DFT results

LAK on r²SCAN geometries gives an In atom (bonded to 5 O; 3.34 Å from the defect) at an O vacancy holding two H (charge 0; as two H on metals; the missing O was bonded to 2 In and 1 Ga; nearest metals Ga at 1.9 Å, In at 2.3 Å, In at 2.3 Å, In at 3.5 Å and Zn at 4.0 Å) in amorphous InGaZnO4 of low density (4.75 g/cm³) (remark: such values missed their lab check, which had only other elements; a learned potential made the glass) a ¹¹⁵In NMR quadrupolar coupling parameter C_Q of 356 MHz.

HSE06 on r²SCAN geometries gives an In atom (bonded to 6 O at 2.13 to 2.53 Å) in amorphous In-Ga-Zn oxide (In:Ga:Zn = 4:2:3) (defect-free, quenched sample 3) (remark: such values missed their lab check, which had only other elements; a learned potential made the glass) a ¹¹⁵In NMR quadrupolar coupling parameter C_Q of -183 MHz.

LAK on r²SCAN geometries predicts that an In atom (bonded to 6 O at 2.08 to 2.33 Å) in amorphous oxide of In and Ga in the atomic ratio 2:1 (pristine structure from quench run 1) (remark: such values missed their lab check, which had only other elements; a learned potential made the glass) has a ¹¹⁵In NMR quadrupolar coupling parameter C_Q of 91 MHz.

LAK on r²SCAN geometries gives an In atom (bonded to 5 O; 2.80 Å from the defect) at interstitial H (charge -1; as H on metal; nearest metals In at 1.8 Å, Ga at 2.7 Å, In at 2.8 Å, Ga at 2.9 Å and Ga at 3.1 Å) in amorphous oxide of In and Ga in the atomic ratio 1:1 (remark: such values missed their lab check, which had only other elements; a learned potential made the glass; usually not the lowest form at this charge) a ¹¹⁵In NMR quadrupolar coupling parameter C_Q of 258 MHz.

r²SCAN gives an In atom (bonded to 6 O; to 7 O without the defect; 3.61 Å from the defect) at an O vacancy (charge 0; the missing O was bonded to 3 In and 1 Zn; nearest metals Zn at 1.8 Å, In at 1.9 Å, In at 2.1 Å, In at 2.2 Å and In at 3.6 Å) in In-Ga-Zn oxide (amorphous, 2:1:1 metal atomic ratio) (remark: such values missed their lab check, which had only other elements; a learned potential made the glass; includes a lasting rearrangement of the glass) a ¹¹⁵In NMR quadrupolar coupling parameter C_Q of -162 MHz and an asymmetry parameter of the nuclear quadrupole interaction of 0.85.

HSE06 on r²SCAN geometries predicts that an In atom (bonded to 6 O; 3.24 Å from the defect) at interstitial H (charge -1; as a hydroxyl; nearest metals In at 2.6 Å, Ga at 2.7 Å, In at 2.7 Å, In at 2.7 Å and In at 2.8 Å) in amorphous In-Ga-Zn oxide (In:Ga:Zn = 10:1:1) (remark: such values missed their lab check, which had only other elements; a learned potential made the glass; it may ionize in a larger cell; metals trap two of the electrons, and in HSE06 such forms are almost never as stable as charge +1) has a ¹¹⁵In NMR quadrupolar coupling parameter C_Q of 244 MHz.

r²SCAN with semicore states predicts that an In atom (bonded to 6 O at 2.04 to 2.62 Å) in In-Ga-Zn oxide (amorphous, 2:2:1 metal atomic ratio) (pristine structure from quench run 6) (remark: such values missed their lab check, which had only other elements; a learned potential made the glass) has a ¹¹⁵In NMR quadrupolar coupling parameter C_Q of 271 MHz.

r²SCAN predicts that an In atom (bonded to 6 O; 2.66 Å from the defect) (the higher in coupling of 2 such) at an O vacancy holding two H (charge +2; as one H on metal and a hydroxyl; the missing O was bonded to 4 In; nearest metals In at 2.0 Å, In at 2.3 Å, In at 2.4 Å, In at 3.0 Å and In at 3.7 Å) in amorphous In2O3 (a-In2O3) (remark: such values missed their lab check, which had only other elements; a learned potential made the glass) has a ¹¹⁵In NMR quadrupolar coupling parameter C_Q of 219 MHz and an asymmetry parameter of the nuclear quadrupole interaction of 0.32.